[r²SCAN+SOC] face-centered cubic gold, Na at a substitutional site, 1 in every 27 substituted: energy of substitution = -0.84 eV
[r2SCAN] Ti5Se4 in I4/m, #87, substitutional Ru on the Ti site (7-fold site), 1 in every 15 substituted: lattice constant a = 9.676 Å, c-axis length = 3.474 Å, avg. dopant–NN distance (7 neighbors) = 2.648 Å, relative change in volume per atom = -0.703 %